crystal, system, theory, remark, enthalpy at 298 K relative to the separated reactants [kJ/mol]
the product complex of the gas-phase protolysis RhCp(CO)2 + N2H4 → Rh(NH2NH)(CO)2 + CpH, singlet, r2SCAN-D4//ωB97X-D3(BJ), not checked against measurements, 48.0
pre-reaction complex in the gas-phase reaction of Al(CH₃)₃ with cyclo[OSiH₂OSiH₂OSiH₂] to give Al(OSiH₂OSiH₂OSiH₂CH₃)(CH₃)₂, singlet; second reactant: a molecular model of a siloxane ring of three Si; surface modeled: silica, PW6B95-D3(BJ)//ωB97X-D3(BJ), not checked against measurements, -60.9
pre-reaction complex of the gas-phase reaction HfI₄ + C₆H₅OH → Hf(OC₆H₅)I₃ + HI, "singlet; second reactant: a molecular model of a phenolic hydroxyl; surface modeled: an oxidised carbon mask, or a resist", r2SCAN-D4//ωB97X-D3(BJ), not checked against measurements, -44.3
the reactant complex of the gas-phase ligand exchange AlF3 + SiCl4 → AlClF2 + SiCl3F, singlet, PBE0-D3(BJ)//ωB97X-D3(BJ), not checked against measurements, -40.4
the reactant complex of the gas-phase protolysis RhCl(CO)2 + HI → RhI(CO)2 + HCl, singlet, ωB97M-V//ωB97X-D3(BJ), not checked against measurements, -76.0
reactant complex of the gas-phase abstraction Ir(acac)(CO)2 + NH2 → Ir(CH3C(O)CHC(CH2)O)(CO)2 + NH3, doublet; acac: acetylacetonate, PBE0-D3(BJ)//ωB97X-D3(BJ), not checked against measurements, -10.7
intermediate in the gas-phase ligand-exchange reaction MoO₂F₂ + AlH₃ → MoH(O)₂F + AlH₂F, "singlet, with both the old and the new bonds", ωB97M-V//ωB97X-D3(BJ), not checked against measurements, -125.6
intermediate of the gas-phase ligand exchange InCp + AlCl3 → InCl + AlCpCl2, "singlet, with both the old and the new bonds", PW6B95-D3(BJ)//ωB97X-D3(BJ), not checked against measurements, -90.0
product-side complex along the gas-phase abstraction path from Nb(CH₃)₃Cl₂ + SiH₃ to Nb(CH₃)₃Cl + SiH₃Cl, doublet, r2SCAN-D4//ωB97X-D3(BJ), not checked against measurements, -35.0
product complex of the vapor-phase ligand redistribution GaF₃ + SiH₂Cl₂ → GaClF₂ + SiH₂ClF, singlet, ωB97M-V//ωB97X-D3(BJ), not checked against measurements, -131.6
intermediate in the gas-phase ligand-exchange reaction WF₆ + BCl₃ → WClF₅ + BCl₂F, "singlet, with both the old and the new bonds", PW6B95-D3(BJ)//ωB97X-D3(BJ), not checked against measurements, 56.5
product complex for Si(OCH₃)₃(CH₂CH₂CH₃) + Si(NH₂)₄ → Si(NH₂)(OCH₃)₂(CH₂CH₂CH₃) + Si(NH₂)₃(OCH₃) in the gas phase, singlet; second reactant: a molecular model of an amino group; surface modeled: silicon nitride, PW6B95-D3(BJ)//ωB97X-D3(BJ), not checked against measurements, -34.1
product complex of the vapor-phase ligand redistribution AlF₃ + BCl₃ → AlClF₂ + BCl₂F, singlet, PBE0-D3(BJ)//ωB97X-D3(BJ), not checked against measurements, -113.2
pre-reactive complex for the silylation reaction IrCl₃ + Si₂H₆ → Ir(SiH₃)Cl₂ + SiH₃Cl in the gas phase, triplet, r2SCAN-D4//ωB97X-D3(BJ), not checked against measurements; strong spin-orbit coupling is left out, -141.7
the reactant complex of the gas-phase reaction HfI4 + HOSiH2OSiH2OH → Hf(OSiH2OSiH2OH)I3 + HI, singlet; second reactant: a molecular model of a pair of neighbouring silanols; surface modeled: silica, PBE0-D3(BJ)//ωB97X-D3(BJ), not checked against measurements, -109.3
the product complex of the gas-phase ligand exchange SiBr4 + AlH3 → SiHBr3 + AlH2Br, singlet, ωB97M-V//ωB97X-D3(BJ), not checked against measurements, -110.8
intermediate in the oxidative addition reaction Ni(PF₃)₃ + H₂ → NiH₂(PF₃)₃ in the gas phase, "singlet, with both the old and the new bonds", r2SCAN-D4//ωB97X-D3(BJ), not checked against measurements, -64.7
intermediate in the insertion reaction ZrCl₄ + SiF₂ → Zr(SiClF₂)Cl₃ in the gas phase, "singlet, with both the old and the new bonds", r2SCAN-D4//ωB97X-D3(BJ), not checked against measurements, -46.4
pre-reaction complex of the gas-phase ligand exchange InCl₃ + Al(CH₃)₃ → In(CH₃)Cl₂ + Al(CH₃)₂Cl, singlet, r2SCAN-D4//ωB97X-D3(BJ), not checked against measurements, -48.3
intermediate of the gas-phase ligand exchange Ru(EtCp)2 + Al(CH3)3 → Ru(EtCp)(CH3) + Al(EtCp)(CH3)2, "singlet, with both the old and the new bonds", r2SCAN-D4//ωB97X-D3(BJ), not checked against measurements, 109.3
the reactant complex of the gas-phase abstraction Zn(CH3)2 + OH → Zn(CH2)(CH3) + H2O, doublet, ωB97M-V//ωB97X-D3(BJ), not checked against measurements, -128.7
product complex of the vapor-phase ligand redistribution NbF₅ + Al(CH₃)₃ → Nb(CH₃)F₄ + Al(CH₃)₂F, singlet, r2SCAN-D4//ωB97X-D3(BJ), not checked against measurements, -161.2
product complex of the vapor-phase ligand redistribution InF₃ + BH₃ → InHF₂ + BH₂F, singlet, PW6B95-D3(BJ)//ωB97X-D3(BJ), not checked against measurements, -240.9
intermediate of the gas-phase ligand exchange Cu(iPr-amd) + SiH3N(CH3)2 → Cu(N(CH3)2) + SiH3N(C(CH3)(NCH(CH3)2))(CH(CH3)2), "singlet, with both the old and the new bonds; iPr-amd: N,N'-diisopropylacetamidinate", ωB97M-V//ωB97X-D3(BJ), not checked against measurements, -94.0
the reactant complex of the gas-phase protolysis WOCl4 + HCOOH → WO(HCOO)Cl3 + HCl, singlet, ωB97M-V//ωB97X-D3(BJ), not checked against measurements, -71.4
reactant complex of the gas-phase protolysis Si(CH3)3(N(CH3)2) + HCOOH → Si(CH3)3(OCHO) + HN(CH3)2, singlet, PBE0-D3(BJ)//ωB97X-D3(BJ), not checked against measurements, -52.4
pre-reaction complex of the gas-phase ligand exchange WCl₅ + SiH₂I₂ → WCl₄I + SiH₂ClI, doublet, PBE0-D3(BJ)//ωB97X-D3(BJ), not checked against measurements; strong spin-orbit coupling is left out, -20.6
reactant complex (RC) of the oxidative addition RhCl₃(g) + HCl(g) → RhHCl₄(g), singlet, r2SCAN-D4//ωB97X-D3(BJ), not checked against measurements; a ground state's spin is unsure, -47.8
product complex for WF₆ + SiH(NH₂)₃ → WHF₅ + SiF(NH₂)₃ in the gas phase, singlet; second reactant: a molecular model of a hydride on nitride; surface modeled: silicon nitride, ωB97M-V//ωB97X-D3(BJ), not checked against measurements, -96.9
product-side complex along the gas-phase abstraction path from TaBr₅ + SiCl₃ to TaBr₄ + SiBrCl₃, doublet, PW6B95-D3(BJ)//ωB97X-D3(BJ), not checked against measurements; strong spin-orbit coupling is left out, -96.0
gas-phase adduct of ZrF₄ with N₂H₄ preceding protonolysis to Zr(NH₂NH)F₃ and HF, singlet, r2SCAN-D4//ωB97X-D3(BJ), not checked against measurements, -98.9
reactant complex of the gas-phase reaction Ru(cymene) + Si(OH)(NH2)3 → RuH(OSi(NH2)3)(cymene), triplet; second reactant: a molecular model of a silanol on nitride; surface modeled: silicon nitride; cymene: p-cymene, PBE0-D3(BJ)//ωB97X-D3(BJ) (ωB97X-V for some structures), not checked against measurements, -119.0